| Formula | Space group | Functional | Computed lowest direct bandgap [eV] |
|---|---|---|---|
| Ba<sub>2</sub>AlMoO<sub>6</sub> | No. 12 | HSE06 hybrid DFT | 1.60 |